DFT results

Compound & Case & Method & Remark & IR intensity per cell from the dynamic dipole normal to the surface [km/mol] \\
\hline
α-cristobalite SiO2(101) with 4.9 single silanols per nm² & band of the rock of CH3 bonded to N (mixed with the antisymmetric N-C stretch of CH3 bonded to N; the 3rd highest in wavenumber of 3 such; 6 modes per cell) at the reacting site after the step La-O-H* + Hf(NMe2)4 → La-O-Hf(NMe2)3* + HNMe2 (earlier: LaCp3 binds at O-H and loses Cp as CpH, then H2O replaces the grafted group's Cp with OH, releasing CpH (twice)), 1.6 nm² cell & r2SCAN+rVV10 & not checked against measurements; other bonds also changed, which the equation doesn't show; the product may have lower forms & 13 \\